{"compound": "Sc2Ag3", "space_group": "I4/mmm, #139", "method": "r2SCAN meta-GGA", "shear modulus [GPa]": 34.4, "Young's modulus [GPa]": 92.1, "Poisson ratio": 0.34, "density [g/cm³]": 7.17, "hydrostatic bulk modulus [GPa]": 93.8, "universal anisotropy index": 2.0}
{"compound": "Sc4RhAg3", "space_group": "P4/mmm, #123", "method": "r2SCAN meta-GGA", "shear modulus [GPa]": 29.5, "Young's modulus [GPa]": 80.5, "Poisson ratio": 0.37, "density [g/cm³]": 6.61, "hydrostatic bulk modulus [GPa]": 100, "universal anisotropy index": 1.4}
{"compound": "LaMg3Rh8", "space_group": "R3m, #160", "method": "r2SCAN meta-GGA", "shear modulus [GPa]": 47.0, "Young's modulus [GPa]": 128, "Poisson ratio": 0.36, "density [g/cm³]": 8.56, "hydrostatic bulk modulus [GPa]": 155, "universal anisotropy index": 0.94}
{"compound": "BaYAu2Ge2", "space_group": "P-3m1, #164", "method": "r2SCAN meta-GGA", "shear modulus [GPa]": 32.4, "Young's modulus [GPa]": 84.3, "Poisson ratio": 0.30, "density [g/cm³]": 8.71, "hydrostatic bulk modulus [GPa]": 65.4, "universal anisotropy index": 1.1}
{"compound": "C9H11AlO2S", "space_group": "P-1", "method": "r2SCAN+rVV10", "shear modulus [GPa]": 4.4, "Young's modulus [GPa]": 11.4, "Poisson ratio": 0.30, "density [g/cm³]": 1.41, "hydrostatic bulk modulus [GPa]": 9.2, "universal anisotropy index": 3.5}
{"compound": "wolframite-type GaNbO4", "method": "r2SCAN meta-GGA", "shear modulus [GPa]": 82.2, "Young's modulus [GPa]": 219, "Poisson ratio": 0.33, "density [g/cm³]": 5.91, "hydrostatic bulk modulus [GPa]": 211, "universal anisotropy index": 0.38}
{"compound": "NaPd3O4", "space_group": "Pm-3n, #223", "method": "r2SCAN meta-GGA", "shear modulus [GPa]": 61.5, "Young's modulus [GPa]": 166, "Poisson ratio": 0.35, "density [g/cm³]": 7.42, "hydrostatic bulk modulus [GPa]": 187, "universal anisotropy index": 0.36}
{"compound": "FeGaGe", "space_group": "Fddd", "method": "r2SCAN meta-GGA", "shear modulus [GPa]": 71.3, "Young's modulus [GPa]": 175, "Poisson ratio": 0.23, "density [g/cm³]": 7.65, "hydrostatic bulk modulus [GPa]": 106, "universal anisotropy index": 0.18}